DFT results

Calculations on a Ga atom (bonded to 4 O; 2.57 Å from the defect) at interstitial H (charge -1; as a hydroxyl; nearest metals Ga at 2.6 Å, Zn at 2.6 Å, Zn at 2.7 Å, In at 3.0 Å and Ga at 3.2 Å) in a-InGaZnO4 with r²SCAN (remark: not checked against measurements; a learned potential made the glass; it may ionize in a larger cell; metals trap two of the electrons, and in HSE06 such forms are almost never as stable as charge +1; includes a lasting rearrangement of the glass; without the cell's charged background, about 0.2 eV higher per unit of positive charge; with the core hole its sign may differ) yield an initial-state gallium 1s core-electron binding energy minus its mean value in the film without defects of -0.10 eV and a Ga 1s binding energy shift in the initial-state approximation, relative to the same atom without the defect of -0.07 eV. Calculations on the Mo interstitial (Mo_i) in monoclinic hafnium(IV) oxide in P21/c, No. 14 (net magnetization 2 μB (q = +2), 1 μB (q = +1), metastable geometry for q = +1) with HSE06 yield a configuration coordinate displacement ΔQ for the +2/+1 transition of 2.27 amu^½ Å and a largest atomic displacement between the +2 and +1 charge states of 0.10 Å. With rev-vdW-DF2, we obtain for the band of the rock of SiH2 bonded to C and Ge (mixed with the rock of CH3 bonded to Si; one mode per cell) at the reacting site after the step SiH3CH3(g) → SiH2CH3* + H* (at neighbouring atoms of two dimers in one row (bare Si and bare Ge)) on clean Si(001)-(2×1) surface (cell area 2.4 nm²) (remark: the product may have lower forms) a harmonic frequency of 430 cm^-1. With ωB97M-V/C-PCM//B3LYP-D4, we obtain for GeF3-OSiH3 + F⁻(aq) (Ge–O cleavage, SiGe oxide cluster model) (with 3 extra explicit water molecules and 1 M etchant, via an associative route) (remark: this method missed its lab check; the change with temperature is unreliable) a common logarithm of the transition-state theory (TST) rate per bond per second in 1 molar etchant at 80 °C of 4.3. Calculations on a Li substitutional on Al (Li_Al) in wurtzite aluminium nitride in P63mc, No. 186 (defects of charge -2 at 1 × 10²⁰ cm⁻³, no scattering by free electrons or holes) with PBEsol (partly with r2SCAN force constants) + T-matrix and Boltzmann transport (remark: the same calculation in r2SCAN missed its lab check on dopants that give free carriers) yield a ⟨τ_ph-def⁻¹⟩ at 2 THz (mass difference only) of 0.069 ns⁻¹, a ⟨τ_ph-def⁻¹⟩ at 3 THz (mass difference only) of 0.33 ns⁻¹, a ⟨τ_ph-def⁻¹⟩ at 4 THz (mass difference only) of 1.0 ns⁻¹, a ⟨τ_ph-def⁻¹⟩ at 6 THz (mass difference only) of 5.0 ns⁻¹, a ⟨τ_ph-def⁻¹⟩ at 8 THz (mass difference only) of 26 ns⁻¹ and a ⟨τ_ph-def⁻¹⟩ at 12 THz (mass difference only) of 92 ns⁻¹. With r²SCAN, we obtain for the substitutional Ga-In pair (both on Ag sites) in cubic metallic silver in Fm-3m, No. 225 (108 atoms in the defect-free supercell) (remark: this method missed its lab check on indium's pairs in Cu and Ag) a binding energy of the lowest-energy configuration found (positive = attractive) of 0.006 eV. With r2SCAN+rVV10, we obtain for initially bare NiAl(110), after adsorbing 4.3 F per nm² (0.92 nm² cell) (remark: a rebuilt layer, which a real surface needn't reach; from a provisional projection) an initial-state average ICOHP of the back bonds to Ni left unbroken, for surface Al that gains 1 added F neighbours of -1.40 eV and a post-modification mean ICOHP of surviving back bonds to Ni at surface Al bonded to 1 added F of -1.40 eV. With PBE0-D3(BJ)/SMD//B3LYP-D4, we obtain for Si–O bond cleavage in the silicon oxynitride cluster model SiF3-OSi(NH2)3 by F⁻ in aqueous solution (with 3 extra explicit water molecules and 1 M etchant, via an associative route) (remark: this method missed its lab check) an activation free energy at 25 °C (largest rise from the reactants or any earlier minimum) of 45.0 kJ mol⁻¹ and a common logarithm of the transition-state theory (TST) rate per bond per second in 1 molar etchant at 25 °C of 4.9. Calculations on the reaction CF3COOH → O2CCF3* + H* (with the H going to the surface's N) on clean (100)-oriented TiN surface (1.16 nm² supercell) with rev-vdW-DF2//r2SCAN+rVV10 (remark: not checked against measurements) yield a reaction energy from the separated reactants to the adsorbed products of -1.78 eV. Calculations on the reaction Si2H6(g) → Si2H5* + H* (dissociative adsorption) at two bonded surface atoms (bare Ge and bare Ge) on otherwise H-terminated Ge(110) (1.36 nm² surface cell) with rev-vdW-DF2//r2SCAN+rVV10 (remark: not checked against measurements) yield an adsorption energy of the reactant before it reacts (negative values mean binding) of -0.38 eV and a product energy referenced to the separated reactants of -1.27 eV. Calculations on HNEtMe adsorbed on fluorinated α-Al2O3(0001), with 15.3 bridging F per nm² (coverage 0.73 per nm², intact) with ωB97M-V//r2SCAN+rVV10 (remark: not checked against measurements) yield an electronic adsorption energy ΔE_ads, exothermic negative of -0.42 eV. With r²SCAN, we obtain for Mn on the Ni site at the coincidence interface between NiAl(110) and O-terminated α-quartz SiO2(0001) (areal solute density 1/1.74 nm⁻², commensurate 15:8 surface cells, θ = 30°, ε(SiO2) = 2.9%, 0.8%) (remark: not checked against measurements; an idealized interface, with no sites tried inside the SiO2; the partner has distorted) a segregation energy at the most stable site, relative to a substitutional site in bulk NiAl (negative = favorable segregation) of -1.55 eV. Calculations on SiH(NMe2)3 adsorbed on bare Cu2O(111) (coverage 0.81 per nm², reacted: split into SiC6H18N3 (on Cu and O) and OH (with O from the surface, unbound), 1 Si-H bond opened) with HSE06-D3//r2SCAN+rVV10 (remark: not checked against measurements; other products may be lower) yield an E_ads for reactive adsorption from the gas phase (negative if exothermic) of -2.94 eV. Calculations on a shorted capacitor of tetragonal (P4mm) BaTiO3 (001) between Ru-ended RuAl(001) electrodes (17 cation planes thick, ending in BaO, CsCl-type RuAl strained to fit the film, abrupt single-domain model) with PBEsol on r2SCAN+rVV10 geometries (remark: not checked against measurements; the electrode is strained by up to 5.9%; carriers spilled into the film in r2SCAN+rVV10, so barriers and fields reflect a pinned band edge, not the interface) yield an out-of-plane internal field E_int in the film (positive if parallel to the polarization) of -0.6 MV/cm. With ωB97M-V//ωB97X-D3(BJ), we obtain for gaseous CH3CH2CHCH (remark: not checked against measurements) an adiabatic ionisation energy to the rearranged cation of 7.04 eV. With HSE06, we obtain for wurtzite AlN with germanium substituted on 18.8% of cation sites and a compensating cation-vacancy concentration of 6.25% of cation sites (σ = 0, single SQS configuration, Al36Ge9N48) (remark: the same calculation in r2SCAN+rVV10 missed its lab check) a basal-plane high-frequency permittivity ε_∞,11, 3 ∥ c of 4.29 and an electronic dielectric constant along [0001] of 4.44. With r2SCAN-D4/SMD//B3LYP-D4, we obtain for the rupture of the Si–N bond of Si(NH2)2F-NHSiH3 (a molecular model of silicon nitride) by the HF2⁻ anion together with the NH4⁺ cation in water (3 extra explicit H2O, [preassociated etchant] = 1 M, associative mechanism) (remark: this method missed its lab check; probably overstates the barrier, as another protonated group would leave first; another path, with a much lower barrier, may be taken instead; ωB97M-V's Si-N barriers are far below those from measured etch rates) an activation free energy at 25 °C (largest rise from the reactants or any earlier minimum) of 57.9 kJ mol⁻¹ and a log10 of the per-bond transition state theory rate in s⁻¹ at 25 °C with 1 M preformed etchant complex of 2.7. With HISS, we obtain for near-interface oxygen vacancy in a-Al2O3/a-InGaZnO4 (a-InGaZnO4 side, 2.5 Å from interface 2, local coordination 1 Ga + 2 In + 1 Zn) (remark: one site in one model; one charge is only metastable; the glass itself may hold the carrier; a nearby site is lower; a lower state of another sort isn't counted; a lower structure may be missing; the same calculation in HSE06 missed its lab check) a defect level (+2/+1) above E_V of a-InGaZnO4 of 4.04 eV. Calculations on the reaction Si-OH + H2O → Si-OH + H2O of one molecule with one Si-OH bond in amorphous SiO2 (OH/Si = 1/6, modeled as Si36O75H6) (at one 1.61 Å bond selected for a low transition-state energy, attacked Si coordinated by 4 O, leaving O by 1 H and 1 Si, Si–O–H angle 120°) with transition-state theory on r2SCAN+rVV10 (remark: not checked against measurements; the glass is a bond-switching model; no tunnelling or back reaction) yield a log10 of the pre-exponential factor in s⁻¹ at 900 °C, including the zero-point contribution of 12.5. With r2SCAN on r2SCAN+rVV10 geometries, we obtain for an F atom (bonded to Ru of the surface; F-surface Ru 2.01 Å) of reacted ClF3 (split into ClF2 (on Ru) and F (on Ru)) on Ru(0001)-(1×1)-H with H in all fcc hollows (surface coverage 0.99 nm⁻²) (remark: other products may be lower) a Bader atomic charge q(F) in the electronic ground state of -0.64 e, a F Bader charge (core-hole state, incl. hole charge) of -0.03 e and an adsorbate Bader electron gain in the core-hole state (overstates charge transfer) of 0.46. With r2SCAN+rVV10, we obtain for the reaction RuO4 → RuO3* + O* at a full inhibitor layer of hexafluoroacetylacetone (enol) (bound by Hhfac → C5HO2F6* + ½ H2; 2.7 per nm²), less one molecule per cell, on bare Cu(111) (1.48 nm² cell) (remark: an unconfirmed saddle; the inhibitors move aside, over an unknown barrier) a Bader net atomic charge of the reacting Cu at the saddle point of 0.17 e, a Bader net atomic charge of the reacting Ru at the saddle point of 1.53 e and a Bader net atomic charge of the reacting O at the saddle point of -1.04 e. Calculations on the gas-phase dissociation Mg(NMe2)2⁺ → Mg(NMe2) + NMe2⁺ with ωB97M-V//ωB97X-D3(BJ) (remark: not checked against measurements; a ground state's spin is unsure; the ion is taken intact, though it has a lower isomer) yield a dissociation energy D_0 of 4.51 eV. Calculations on H/NiSi(010) (coverage 14.2 atoms nm⁻², clean starting surface, Pnma cell with b shortest) (1.13 nm² surface cell) with RPBE//r2SCAN+rVV10 (remark: a rebuilt layer, which a real surface needn't reach; the starting surface has a lower form) yield a work function Φ of 4.67 eV and a ΔΦ relative to the unmodified surface of 0.12 eV. Calculations on gaseous Ni(dmap)2⁻ (doublet, anion of: bis(1-dimethylamino-2-propoxo)nickel) with ωB97X-D3(BJ) yield a q_Hirshfeld(Ni) of 0.01 e, a Hirshfeld charge on each 1-dimethylamino-2-propoxo ligand of -0.51 e, a spin population (Hirshfeld) of the nickel atom of 0.91 and a Hirshfeld spin population on each 1-dimethylamino-2-propoxo ligand of 0.05.